Calculated properties

LaNi (P21/m, #11) by MACE-MPA-0 (machine-learned potential) -> cell volume per atom 23.1 Å^3/atom
Cu2Hf3Rh4Zr3 (I4/mmm, #139) by OFR2 -> cell volume per atom 17.0 Å^3/atom
AuGeMn2 (P4/mmm, #123) by AM05 -> cell volume per atom 13.8 Å^3/atom
Ga3InSe2Te2 (R3m, #160), under biaxial strain of +1% in the (0001) plane by r2SCAN+D3(BJ) -> cell volume per atom 28.9 Å^3/atom
AlTa8 (I4/mmm, #139), under biaxial strain of +0.5% in the (001) plane by HSE06 hybrid DFT -> cell volume per atom 18.0 Å^3/atom
Cd2Mg2STe3 (P3m1) by DFT (PBEsol) -> cell volume per atom 31.0 Å^3/atom
AuGa6La (P4/mmm, #123), under biaxial strain of -2% in the (100) plane by DFT (PBEsol) -> cell volume per atom 18.9 Å^3/atom
C2Lu2Mg (P-3m1, #164) by PET-OMat-S (machine-learned potential) -> cell volume per atom 15.3 Å^3/atom
AlGa2Sb3 (I-4m2, #119) by PET-OMat-S (machine-learned potential) -> cell volume per atom 30.1 Å^3/atom
BeGeSb2 (I-42d, #122) by DFT-LDA -> cell volume per atom 24.3 Å^3/atom
SbSiV (P4/nmm, #129) by DFT-LDA -> cell volume per atom 15.9 Å^3/atom
ZnHgSTe (Pmm2) by Hartree-Fock+SOC -> cell volume per atom 29.2 Å^3/atom